DFT results

| Crystal | Symmetry | System | Functional | Result | lab value |
|---|---|---|---|---|---|
| BNH5I | Cmc2_1 | - | HSE06+BSE | binding energy of the first direct exciton 1.380 eV; energy of the first bright exciton 4.524 eV; strong-absorption onset (α = 10 μm⁻¹) 4.709 eV; R(589 nm) 9.993 %; n(589 nm) 1.925 | - |
| CdSiO3 | R-3c | - | DFT-HSE06 | E_form -1.97 eV atom⁻¹ | CdSiO3 (phase not stated): formation enthalpy -271.06 kcal/mol, or -2.3509 eV/atom (298 K) |
| CaMgAsO4F | C2/c | - | B3LYP | calculated Eg 6.51 eV | - |
| In6GaN7 | R3 | -1.2% strain applied along the [1-100] axis | GFN1-xTB (tight binding) | strain energy per atom 0.683 meV per atom; uniaxial normal stress (compression negative) -1.098 GPa | - |